First-principles data

Within r²SCAN on r²SCAN+rVV10 geometries, a T-phase (P42/nmc) ZrO2 (110) film with 6 layers of metal ions and vacuum on both sides (indexed on a 3.6 × 3.6 × 5.2 Å cell, with 2 NH3 taken up on each face per 26 Å² cell) (remark: not checked against measurements; the bare film is only metastable; it may have no barrier to the lower form; only metastable) is found to have an energy change from the bare film (per NH3 taken up, negative if favorable) of -0.810 eV.
Within HSE06 on r²SCAN+rVV10 geometries, a freestanding (100)-oriented nonpolar Pbcn Hf0.5Zr0.5O2 thin film with a thickness of 6 cation layers (indexed on a 4.9 × 5.7 × 5.2 Å cell, Hf and Zr in alternate planes, with 1 HF taken up on each face per 30 Å² cell) (remark: not checked against measurements; the bare film is only metastable) is found to have an energy change from the bare film (per HF taken up, negative if favorable) of -2.407 eV.
a freestanding (111)-oriented nonpolar Pbcn HfO2 thin film with a thickness of 5 cation layers (indexed on a 4.9 × 5.7 × 5.2 Å cell, with 2 H2O taken up on each face per 48 Å² cell) was studied in PBEsol on r²SCAN+rVV10 geometries (remark: the same calculation in r2SCAN+rVV10 missed its lab check; the bare film is only metastable; it may have no barrier to the lower form; only metastable), where its energy change from the bare film (per H2O taken up, negative if favorable) equals -1.830 eV.